Simulation summary

crystal, case, functional, remark, result
SrTiO₃/YₓBi₁₋ₓGaO₃ (x = 0.5) heterostructure on a (001) Y₀.₅Bi₀.₅GaO₃ substrate, -, a dielectric-dependent hybrid + spin-orbit coupling, -, valence band offset Ev(first layer) − Ev(second layer) -0.780 eV; calculated band gap Eg of the first layer 3.585 eV; calculated band gap Eg of the second layer 4.293 eV
RhSi on top of ZnTe(001), -, DFT (r2SCAN), -, interface energy 1.56 J m⁻²
RbBr(110)/DyCl₃(010) interface, -, r2SCAN+rVV10 with HSE06 band edges, 4f levels left out, valence band offset Ev(film) − Ev(substrate) 1.93 eV; conduction band offset Ec(film) − Ec(substrate) 2.50 eV
gallium replacing silicon at the interface between NiSi₂(001) and Si(001), 1.69·10¹⁴ at./cm², hybrid DFT (HSE06), the reference site may not be converged; an idealized interface; the same calculation in r2SCAN failed its lab check, E(impurity at interface) − E(impurity in bulk Si) -1.15 eV; dopant energy at the interface relative to that in bulk NiSi₂ 0.19 eV; site energy inside NiSi₂ with respect to that inside Si -1.33 eV
V₂MoO₈(010)/Ca₃Ti₂O₇(100) interface, -, r2SCAN+rVV10 with HSE06 band edges, -, valence band offset Ev(film) − Ev(substrate) 0.66 eV; conduction band offset Ec(film) − Ec(substrate) -1.42 eV
ZrPtGe(001)/Ge(111) stack, -, r2SCAN+rVV10 with HSE06 band edges, this method failed a lab check: a barrier's change between two metals on one substrate, n-type Schottky barrier 0.31 eV; p-type Schottky barrier 0.36 eV
Zr3Sc on amorphous ZrO2, -, DFT (r2SCAN), a learned potential made the glass; this method failed a lab check: effective work function on HfO₂, gate electrode EWF 3.663 eV
In(101)/ZrC(110), -, r2SCAN+rVV10, -, interfacial distance 2.15 angstrom
W₃Os electrode on amorphous ZrO₂, -, DFT (r2SCAN), a learned potential made the glass, Φm of the separated electrode 4.446 eV; rigid work of separation 3.226 J m⁻²
K₂PdCl₄(001)/MgTe₂(100) interface, -, r2SCAN+rVV10 with HSE06 band edges, -, valence band offset Ev(film) − Ev(substrate) -0.67 eV; conduction band offset Ec(film) − Ec(substrate) 0.63 eV
HfAl3 on AlN(0001), -, r2SCAN with HSE06 band edges, this method failed its lab check, n-type Schottky barrier 2.94 eV; p-type Schottky barrier 2.67 eV
SrSn(010) on top of YNiBi(110), -, r2SCAN+rVV10, this method failed a lab check: work of separation, work of separation 1.09 J m⁻²